Computed values

When rutile GeO2 is calculated with LDA, the calculated band gap is 1.70 eV. Experimentally, GeO2 (P42/mnm) has a band gap of 4.68 eV (rutile). When RbPtO6I [P312, trigonal] ((11-20)-plane biaxial strain: -0.8%) is calculated with SCAN, the calculated band gap is 2.58 eV.